According to HSE06, a (110) surface slab of SrTe (about 9 Å thick) has an ionization potential of 4.71 eV. According to HSE06@PBE, the (10-10) surface of AgLiCl2 (R-3m) (6.5 Å film) has an ionization potential of 6.99 eV.